orthorhombic thallium bismuth fluoride TlBiF4 (No. 26)
functional: optB86b-vdW
magnetic moment per atom: 0.0 μ_B/atom

cubic PaTc2Sn intermetallic (No. 225)
functional: r²SCAN
magnetic moment per atom: 0.0 μ_B/atom